Simulation summary

tantalum titanium germanide (TaTi3Ge2) in I4mm, No. 107 was studied in r²SCAN+D3(BJ)-ATM, where its volume per atom equals 16.0 Å3/atom.
Cd3Zn3Te5Se in Cm, No. 8 (at the lattice parameters of Pb3Zn3Te5Se) was studied in SCAN0, where its theoretical band gap E_g equals 2.14 eV.